Calculated properties

Task: estimate the r2SCAN+rVV10 result for ordered PdBr0.4Cl1.6 (P-1, No. 2).
Answer: E_form -0.64 eV/atom

Task: estimate the r2SCAN+rVV10 result for Sc3CNF2 (P21/m).
Answer: E_form -2.57 eV/atom

Task: estimate the r2SCAN+rVV10 result for Fe2HfBr10 (P-1).
Answer: E_form -1.02 eV/atom

Q: What does DFT (PBE) give for Ba2CsI5 (Cmcm, No. 63) (non-spin-polarized)?
A: The E_form is -1.74 eV/atom.

Q: What does HSE06 hybrid DFT give for TlLuF4 (Pbcm)?
A: The E_form is -3.40 eV/atom.

Q: What does DFT (PBEsol) give for NpAcO4 (P21/c, No. 14)?
A: The E_form is -3.18 eV/atom.

Task: estimate the r2SCAN meta-GGA result for Os3NiY2 (P63/mmc, No. 194).
Answer: E_form -0.34 eV/atom

Task: estimate the r2SCAN+U result for NiBa3O4 (R-3c, No. 167).
Answer: E_form -2.39 eV/atom